DFT (r2SCAN) run on InGaZnO4 in the amorphous state, O atom (bonded to 1 In, 1 Ga and 2 Zn; 2.91 Å from the defect) at an O vacancy with one H 2.7 Å away (charge -1; as H on metal; the missing O was bonded to 1 In and 3 Zn; the metals nearest to the vacant site are In at 1.4 Å, Zn at 2.2 Å, Zn at 2.4 Å, Zn at 3.0 Å and In at 3.2 Å) (remark: such values missed their lab check; a learned potential made the glass; metals trap two of the electrons, and in HSE06 such forms are almost never as stable as charge +1; includes a lasting rearrangement of the glass) finished: ¹⁷O NMR quadrupolar coupling parameter C_Q = 3.16 MHz, η_Q = 0.80
RPBE run on S/Zr(0001) (single adatom) (remark: the same calculation in r2SCAN+rVV10 missed its lab check on barriers; the program warned about an electronic state; the slab's magnetism may be an artefact) finished: adatom migration barrier for hopping in the most favorable direction = 0.170 eV